We ran r²SCAN+rVV10 on the reaction Ge-S + NH3 → Ge-NH2 + H-S of one molecule with one Ge-S bond in GeS2 with an amorphous structure (at one 2.21 Å bond picked as typical, with the attacked Ge bonded to 4 S, and the leaving S to 2 Ge at an angle of 99° to the bond) (remark: barely checked against measurements; a learned potential made the glass; probably about 0.2 eV too low, to judge by coupled cluster on molecules) and found that its saddle-point energy (isolated molecule + pristine glass taken as zero) is 1.01 eV and its reaction barrier measured from the molecule's most stable state beside the bond is 1.70 eV.
We ran ωB97M-V//ωB97X-D3(BJ) on the gas-phase dissociative ionization e⁻ + InMe2(NMe2) → InMe2 + NMe2⁺ (rearranged) + 2 e⁻ (remark: not checked against measurements) and found that its 0 K thermochemical limit for the reaction is 8.45 eV.